Calculated properties

Calculations on CrAl2Ga2 (Fmmm) with HISS (remark: doubtful: the cell and its end members may not have kept one structure) yield an alloy formation enthalpy from the Im-3m parent compounds CrGa4 and CrAl4 of -12.67 meV/atom.